First-principles data

Ba3InS4Cl (#140) / PBE / formation energy -1.81 eV per atom
RbNbS2 (#194) / r²SCAN / formation energy -1.34 eV per atom
CaAu (#62) / PBE / formation energy -0.82 eV per atom
K2Ni3Se4 (#69), no spin / PBE / formation energy -0.63 eV per atom
Li2S (#189) / r2SCAN+rVV10 / formation energy -1.44 eV per atom [measured: Li2S (Fm-3m): formation enthalpy = -106.7 kcal/mol (298 K)]
Zr4PbBi (#107) / r²SCAN / formation energy -0.37 eV per atom
ordered Cd0.75Zn0.25Te0.5Se0.5 (#7) / r²SCAN / formation energy -0.67 eV per atom
CsHgInF6 (#47) / r2SCAN+rVV10 / formation energy -2.46 eV per atom
V2O5 (#43) / r2SCAN+U / formation energy -2.24 eV per atom [measured: V2O5 (Pmmn): formation enthalpy = -1600 kJ/mol (298 K)]
Ni5Al3 (#65) / r²SCAN / formation energy -0.56 eV per atom
CaFe2As2 (I4/mmm) / r2SCAN+rVV10 / formation energy -0.58 eV per atom
Pb2WO5 (#12) / PBE / formation energy -1.74 eV per atom